{"compound": "tetragonal ScZrV2Bi2", "space_group": "I4mm", "method": "rev-vdW-DF2", "formation energy per atom [eV per atom]": -0.15}
{"compound": "Y2AsTe", "space_group": "R-3m", "method": "DFT (r2SCAN)", "formation energy per atom [eV per atom]": -1.78}
{"compound": "trigonal Zr2Sn3S10", "space_group": "P-3m1", "method": "optB88-vdW", "remark": "doubtful: it includes the strain energy of another functional's geometry", "formation energy per atom [eV per atom]": -1.03}
{"compound": "Al4NP3", "space_group": "Cm", "method": "r2SCAN+SOC", "formation energy per atom [eV per atom]": -0.78}
{"compound": "monoclinic VZr2Se2S4", "space_group": "C2/m", "method": "rVV10", "formation energy per atom [eV per atom]": -1.28}
{"compound": "hexagonal Ba4Cu3Au", "space_group": "P-6m2", "method": "r2SCAN+SOC", "formation energy per atom [eV per atom]": -0.22}
{"compound": "triclinic Pt10SiGe", "space_group": "P-1", "method": "hybrid DFT (HSE06)", "formation energy per atom [eV per atom]": -0.30}
{"compound": "rhombohedral lithium aluminum diselenide", "space_group": "R-3m", "method": "DFT (r2SCAN)", "formation energy per atom [eV per atom]": -1.18}
{"compound": "cubic PtPb2", "space_group": "Fm-3m", "method": "SCAN", "formation energy per atom [eV per atom]": -0.23}
{"compound": "tetragonal GaAl4As2Sb3", "space_group": "I-4m2", "method": "DFT (r2SCAN)", "formation energy per atom [eV per atom]": -0.33}
{"compound": "tetragonal ScHf4Cu", "space_group": "P4/mmm", "method": "MS0", "formation energy per atom [eV per atom]": -0.05}
{"compound": "triclinic NaAuHPS4", "space_group": "P1", "method": "hybrid DFT (HSE06)", "formation energy per atom [eV per atom]": -0.45}
{"compound": "ZnZrTa", "space_group": "Cmme", "method": "PET-OMAD-S (machine-learned potential)", "formation energy per atom [eV per atom]": -0.03}
{"compound": "orthorhombic Zr2Ni2Ga", "space_group": "Cmmm", "method": "SevenNet-l3i5 (machine-learned potential)", "formation energy per atom [eV per atom]": -0.58}
{"compound": "trigonal Ga2AlPAs2", "space_group": "P3m1", "method": "DFT-PBEsol", "formation energy per atom [eV per atom]": -0.39}
{"compound": "InGeTe2", "space_group": "R-3m", "method": "DFT (r2SCAN)", "formation energy per atom [eV per atom]": -0.18}